First-principles data

We ran HSE06, on the structure from r²SCAN, of the electrons alone, at long wavelengths on La2YWO3N3 [P21] and found that its HSE06 birefringence is 0.166 and its refractive index from the HSE06 hybrid functional is 2.401.
When BaSn7S8 [No. 146] is calculated with HSE06, on the structure from r²SCAN+rVV10, of the electrons alone, at long wavelengths, the HSE06 birefringence is 0.079 and the refractive index from the HSE06 hybrid functional is 2.940.